First-principles data

| compound | space group | system | functional | near-Fermi-level density of states (DOS, window half-width ≈ 0.4 eV) [states/eV per atom] |
|---|---|---|---|---|
| ordered Hf0.5Ti2.5VN2 | Pm | Mo incorporated on the vanadium sublattice (site 1 of 2), 25% Mo substitution | rVV10 | 0.576 |